DFT results

[PBEsol ΔSCF on r²SCAN geometries] wurtzite GaN [P6_3mc], pair made of a substitutional cadmium impurity at the gallium site and a nitrogen-site vacancy, charge +2, atom: Ga with 3 N at 1.87 to 1.88 Å, 2.3 Å from the defect (remark: such values missed their lab check, which had only other elements): Ga 2p core-level shift (CLS) referenced to the ideal bulk crystal = 1.54 eV
[LAK ΔSCF on r²SCAN geometries] In-Ga-Zn oxide (amorphous, 1:3:6 metal atomic ratio), Ga atom (neighbours O at 1.82, 1.82 and 1.88 Å; H at 1.62 Å; nearest metal Zn at 2.85 Å; 1.62 Å from the defect) at an O vacancy holding one H (charge +1; as H on metal; the missing O was bonded to 1 Ga and 3 Zn; nearest metals Ga at 1.7 Å, Zn at 2.0 Å, Zn at 2.1 Å, Zn at 2.6 Å and Zn at 3.4 Å) (remark: not checked against measurements; a learned potential made the glass; without the cell's charged background, about 0.2 eV higher per unit of positive charge): ΔBE(Ga 2p) relative to the Ga mean in the defect-free film = 0.05 eV
[r²SCAN ΔSCF] gallium zinc oxide (amorphous, 1 Ga per 5 Zn), Ga atom (neighbours O at 1.76, 1.78 and 1.80 Å; nearest metal Zn at 3.00 Å; 2.09 Å from the defect) at an O vacancy (charge +2; the missing O was bonded to 2 Ga and 1 Zn; nearest metals Ga at 2.1 Å, Zn at 2.6 Å, Zn at 3.0 Å, Ga at 3.3 Å and Zn at 3.4 Å) (remark: not checked against measurements; a learned potential made the glass; without the cell's charged background, about 0.2 eV higher per unit of positive charge): ΔBE(Ga 2p) relative to the Ga mean in the defect-free film = 1.14 eV
[r²SCAN ΔSCF] In-Ga-Zn oxide (amorphous, 3:2:1 metal atomic ratio), Ga atom (neighbours O at 1.84, 1.87, 1.87 and 1.89 Å; nearest metal Ga at 3.15 Å; 1.72 Å from the defect) at an O vacancy (charge +2; the missing O was bonded to 1 In and 2 Ga; nearest metals Ga at 1.7 Å, In at 2.4 Å, Ga at 2.9 Å, Ga at 3.0 Å and In at 3.4 Å) (remark: not checked against measurements; a learned potential made the glass; includes a lasting rearrangement of the glass; without the cell's charged background, about 0.2 eV higher per unit of positive charge): ΔBE(Ga 2p) relative to the Ga mean in the defect-free film = 0.24 eV
[LAK ΔSCF on r²SCAN geometries] amorphous Ga-Zn oxide (Ga:Zn = 5:1), Ga atom (with a share of the trapped electrons; neighbours O at 1.87, 1.87 and 1.91 Å; nearest metal Ga at 2.41 Å; 1.45 Å from the defect) at an O vacancy (charge 0; the missing O was bonded to 2 Ga and 1 Zn; nearest metals Ga at 1.4 Å, Ga at 1.6 Å, Zn at 2.3 Å, Ga at 2.8 Å and Ga at 3.2 Å) (remark: not checked against measurements; a learned potential made the glass): ΔBE(Ga 2p) relative to the Ga mean in the defect-free film = -0.43 eV
[r²SCAN ΔSCF on HSE06 geometries] amorphous SiO2 on amorphous InGaZnO4, Ga atom (bonded to 3 O at 1.85 to 1.94 Å and 2 Zn at 2.74 to 2.79 Å; 1.6 Å from the defect's centre; 2.8 Å into the amorphous InGaZnO4 from the interface) at an O vacancy (charge 0; 2.2 Å into the amorphous InGaZnO4 from the interface) in a stack (remark: atoms' shifts narrowly missed their lab check; one small model of the interface): Ga 2p binding energy shift with respect to the same atom without the defect = 0.01 eV
[LAK ΔSCF on r²SCAN geometries] gallium zinc oxide (amorphous, 1 Ga per 1 Zn), Ga atom (neighbours O at 1.83, 1.89 and 1.90 Å; H at 1.62 Å; nearest metal Zn at 2.85 Å; 1.62 Å from the defect) at an O vacancy holding one H (charge +1; as H on metal; the missing O was bonded to 2 Ga and 2 Zn; nearest metals Ga at 1.8 Å, Ga at 2.1 Å, Zn at 2.4 Å, Zn at 2.4 Å and Zn at 3.5 Å) (remark: not checked against measurements; a learned potential made the glass; without the cell's charged background, about 0.2 eV higher per unit of positive charge): ΔBE(Ga 2p) relative to the Ga mean in the defect-free film = 0.22 eV
[r²SCAN ΔSCF] beta-Ga2O3 [C2/m], Be on Ga's site next to S on O's site, charge -1, on the Ga site with 4 O at 1.84 to 1.87 Å and the O site with 3 Ga at 1.84 to 1.94 Å, atom: Ga with 5 O at 1.94 to 2.11 Å and 1 S at 2.26 Å, 2.3 Å from the defect (remark: such values missed their lab check, which had only other elements): Ga 2p binding energy shift with respect to the corresponding site in the pristine bulk = -0.46 eV, Ga 2p core-level shift with respect to the site-averaged pristine bulk value = -0.51 eV, initial-state contribution to the Ga 2p core-level shift relative to the same site in the perfect crystal = -0.23 eV, ΔEB(Ga 2p) due to final-state effects (vs. the same site in the pristine host) = -0.23 eV
[PBEsol ΔSCF on HSE06 geometries] HfO2 on GaN(0001), Ga atom (bonded to 3 N at 1.99 to 2.00 Å; 0.0 Å from the defect's centre; 0.7 Å into the GaN from the interface at the Ga face (0001) of GaN) at a Ga dangling bond (backed by three N) (charge 0; spin moment 1 μB; 0.7 Å into the GaN from the interface at the Ga face (0001) of GaN) in a stack (remark: atoms' shifts narrowly missed their lab check; one small model of the interface; the mean of any spin-split line): Ga 2p binding energy shift with respect to the same atom without the defect = -0.01 eV
[LAK ΔSCF on r²SCAN geometries] amorphous In-Ga oxide (In:Ga = 2:1), Ga atom (neighbours O at 1.84, 1.88 and 1.92 Å; H at 1.53 Å; nearest metal In at 3.15 Å; 1.53 Å from the defect) at an O vacancy holding two H (charge 0; as two H on metals; the missing O was bonded to 1 In and 2 Ga; nearest metals Ga at 2.0 Å, Ga at 2.1 Å, In at 2.4 Å, In at 2.9 Å and Ga at 3.6 Å) (remark: not checked against measurements; a learned potential made the glass): ΔBE(Ga 2p) relative to the Ga mean in the defect-free film = -0.06 eV
[LAK ΔSCF on r²SCAN geometries] In-Ga-Zn oxide (amorphous, 1:3:2 metal atomic ratio), Ga atom (with a share of the trapped electrons; neighbours O at 1.88, 1.90 and 2.03 Å; nearest metal Zn at 2.47 Å; 1.57 Å from the defect) at an O vacancy with one H 3.9 Å away (charge -1; as H on metal; the missing O was bonded to 1 Ga and 3 Zn; the metals nearest to the vacant site are Ga at 1.6 Å, Zn at 1.6 Å, Ga at 2.0 Å, Ga at 3.2 Å and Ga at 3.3 Å) (remark: not checked against measurements; a learned potential made the glass; it may ionize in a larger cell; metals trap two of the electrons, and in HSE06 such forms are almost never as stable as charge +1; without the cell's charged background, about 0.2 eV higher per unit of positive charge): ΔBE(Ga 2p) relative to the Ga mean in the defect-free film = -0.85 eV
[r²SCAN ΔSCF on HSE06 geometries] epitaxial Al0.25Ga0.75N constrained to the in-plane lattice of its GaN(0001) substrate, Ga atom (bonded to 3 N at 1.88 Å and 1 H at 1.93 Å; bonded to the added H; 1.7 Å into the GaN from the interface at the Ga face (0001) of GaN) at interstitial H (charge +1; 0.2 Å into the Al0.25Ga0.75N from the interface at the Ga face (0001) of GaN) in a stack (remark: atoms' shifts narrowly missed their lab check; one small model of the interface; the alloy is an ordered stand-in): Ga 2p binding energy shift with respect to the same atom without the defect = 1.12 eV
[LAK ΔSCF on r²SCAN geometries] amorphous Ga-Zn oxide (Ga:Zn = 2:1), Ga atom (with a share of the trapped electrons; neighbours O at 1.90, 1.92 and 1.93 Å; nearest metal Ga at 2.42 Å; 1.61 Å from the defect) at an O vacancy with one H 3.6 Å away (charge -1; as H on metal; the missing O was bonded to 2 Ga and 1 Zn; the metals nearest to the vacant site are Ga at 1.5 Å, Ga at 1.6 Å, Zn at 2.1 Å, Ga at 3.2 Å and Ga at 3.2 Å) (remark: not checked against measurements; a learned potential made the glass; metals trap two of the electrons; includes a lasting rearrangement of the glass; without the cell's charged background, about 0.2 eV higher per unit of positive charge): ΔBE(Ga 2p) relative to the Ga mean in the defect-free film = -0.55 eV
[LAK ΔSCF on r²SCAN geometries] amorphous In-Ga-Zn oxide (In:Ga:Zn = 1:4:1), Ga atom (neighbours O at 1.81, 1.86 and 1.87 Å; H at 1.63 Å; nearest metal Ga at 2.95 Å; 1.63 Å from the defect) at an O vacancy holding one H (charge +1; as H on metal; the missing O was bonded to 3 Ga and 1 Zn; nearest metals Ga at 1.8 Å, Ga at 2.0 Å, Ga at 2.4 Å, Zn at 2.6 Å and Ga at 3.6 Å) (remark: not checked against measurements; a learned potential made the glass; without the cell's charged background, about 0.2 eV higher per unit of positive charge): ΔBE(Ga 2p) relative to the Ga mean in the defect-free film = 0.03 eV
[r²SCAN ΔSCF on HSE06 geometries] amorphous HfO2 on an amorphous InGaZnO4 substrate, Ga atom (bonded to 4 O at 1.82 to 1.91 Å; 3.2 Å from the defect's centre; 4.0 Å into the amorphous InGaZnO4 from the interface) at an O vacancy (charge 0; 2.4 Å into the amorphous InGaZnO4 from the interface) in a stack (remark: atoms' shifts narrowly missed their lab check; one small model of the interface; includes a wider rearrangement of the stack; atoms move off their sites): Ga 2p binding energy shift with respect to the same atom without the defect = 0.19 eV
[HSE06 ΔSCF on r²SCAN geometries] In-Ga-Zn oxide (amorphous, 1:2:1 metal atomic ratio), Ga atom (neighbours O at 1.87, 1.87, 1.89, 2.01 and 2.16 Å; nearest metal Zn at 2.83 Å; 2.48 Å from the defect) at an O vacancy (charge +2; the missing O was bonded to 2 Ga and 1 Zn; nearest metals Ga at 2.5 Å, Zn at 2.7 Å, Ga at 2.7 Å, Ga at 2.9 Å and Ga at 3.1 Å) (remark: not checked against measurements; a learned potential made the glass; without the cell's charged background, about 0.2 eV higher per unit of positive charge): ΔBE(Ga 2p) relative to the Ga mean in the defect-free film = 0.82 eV
[HSE06 ΔSCF on r²SCAN geometries] In-Ga-Zn oxide (amorphous, 2:1:1 metal atomic ratio), nearest metal to an H on metal at interstitial H (charge -1) (remark: not checked against measurements; a learned potential made the glass; without the cell's charged background, about 0.2 eV higher per unit of positive charge; some sites include a lasting rearrangement of the glass; most sites probably have a lower form): mean Ga 2p core-level binding-energy shift over 8 Ga sites (relative to the Ga mean in the defect-free film) = -0.15 eV, Ga 2p CLS (min. of 8 Ga sites, site BE minus average Ga BE in the defect-free film) = -0.88 eV, shift in Ga 2p core-electron binding energy (ΔCEBE) from the Ga average of the film without defects, maximum of 8 gallium sites = 0.26 eV
[PBEsol ΔSCF on HSE06 geometries] Al2O3 (amorphous) on Ga2O3(-201) (β phase), Ga atom (bonded to 5 O at 1.90 to 2.08 Å; 2.1 Å from the defect's centre; 7.0 Å into the β-Ga2O3 from the other interface) at an O vacancy (charge 0; 6.0 Å into the β-Ga2O3 from the interface) in a stack (remark: atoms' shifts narrowly missed their lab check; one small model of the interface; the glass has partly ordered): Ga 2p binding energy shift with respect to the same atom without the defect = 0.05 eV, Ga 2p binding-energy shift excluding final-state screening, vs. the same atom with no defect = 0.38 eV, ΔEB^final(Ga 2p), screening term only, vs. the same atom without the defect = -0.33 eV
[HSE06 ΔSCF on r²SCAN geometries] indium gallium oxide (amorphous, 1 In per 2 Ga), Ga atom (neighbours O at 1.80, 1.85 and 1.90 Å; H at 1.66 Å; nearest metal Ga at 3.07 Å; 1.66 Å from the defect) at an O vacancy holding one H (charge +1; as H on metal; the missing O was bonded to 1 In and 2 Ga; nearest metals Ga at 1.7 Å, In at 2.2 Å, Ga at 2.4 Å, In at 3.2 Å and Ga at 3.6 Å) (remark: not checked against measurements; a learned potential made the glass; without the cell's charged background, about 0.2 eV higher per unit of positive charge): ΔBE(Ga 2p) relative to the Ga mean in the defect-free film = 0.41 eV
[LAK ΔSCF on r²SCAN geometries] indium gallium oxide (amorphous, 1 In per 1 Ga), Ga atom (neighbours O at 1.85, 1.85 and 1.92 Å; H at 1.54 Å; nearest metal In at 3.04 Å; 1.54 Å from the defect) at interstitial H (charge -1; as H on metal; nearest metals Ga at 1.5 Å, Ga at 2.6 Å, Ga at 2.9 Å, In at 2.9 Å and Ga at 3.0 Å) (remark: not checked against measurements; a learned potential made the glass; usually not the lowest form at this charge; includes a lasting rearrangement of the glass; without the cell's charged background, about 0.2 eV higher per unit of positive charge): ΔBE(Ga 2p) relative to the Ga mean in the defect-free film = -0.46 eV
[LAK ΔSCF on r²SCAN geometries] indium gallium oxide (amorphous, 1 In per 5 Ga), Ga atom (with a share of the trapped electrons; neighbours O at 1.89, 2.00 and 2.04 Å; nearest metal Ga at 2.83 Å; 1.51 Å from the defect) at an O vacancy (charge 0; the missing O was bonded to 4 Ga; nearest metals Ga at 1.5 Å, Ga at 2.0 Å, Ga at 2.3 Å, Ga at 2.4 Å and Ga at 3.3 Å) (remark: not checked against measurements; a learned potential made the glass): ΔBE(Ga 2p) relative to the Ga mean in the defect-free film = -0.75 eV
[r²SCAN ΔSCF on HSE06 geometries] Al0.25Ga0.75N(0001)–Al2O3 interface structure, Ga atom (bonded to 1 O at 1.84 Å and 3 N at 1.94 Å; bonded to the added O; 1.1 Å into the Al0.25Ga0.75N from the interface at the Ga face (0001) of Al0.25Ga0.75N) at a Ga dangling bond (backed by three N) with added OH (charge 0; 0.3 Å into the amorphous Al2O3 from the interface at the Ga face (0001) of Al0.25Ga0.75N) in a stack (remark: atoms' shifts narrowly missed their lab check; one small model of the interface; the glass has partly ordered): Ga 2p binding energy shift with respect to the same atom without the defect = 0.40 eV
[LAK ΔSCF on r²SCAN geometries] gallium zinc oxide (amorphous, 1 Ga per 2 Zn), Ga atom (neighbours O at 1.84, 1.88 and 1.91 Å; H at 1.54 Å; nearest metal Zn at 2.79 Å; 1.54 Å from the defect) at an O vacancy holding one H (charge -1; as H on metal; the missing O was bonded to 3 Ga; nearest metals Ga at 1.5 Å, Ga at 1.9 Å, Ga at 2.0 Å, Zn at 2.5 Å and Zn at 3.4 Å) (remark: not checked against measurements; a learned potential made the glass; it may ionize in a larger cell; metals trap two of the electrons, and in HSE06 such forms are almost never as stable as charge +1; without the cell's charged background, about 0.2 eV higher per unit of positive charge): ΔBE(Ga 2p) relative to the Ga mean in the defect-free film = -0.47 eV
[r²SCAN ΔSCF] melt-quenched amorphous InGaZnO4 (quench rate 3 K/ps), Ga atom (neighbours O at 1.75, 1.77 and 1.78 Å; nearest metal Ga at 3.07 Å; 2.72 Å from the defect) at an O vacancy (charge +2; the missing O was bonded to 1 Ga and 2 Zn; nearest metals Zn at 2.2 Å, Ga at 2.7 Å, Zn at 2.8 Å, Zn at 3.0 Å and Ga at 3.5 Å) (remark: not checked against measurements; a learned potential made the glass; includes a lasting rearrangement of the glass; without the cell's charged background, about 0.2 eV higher per unit of positive charge): ΔBE(Ga 2p) relative to the Ga mean in the defect-free film = 1.05 eV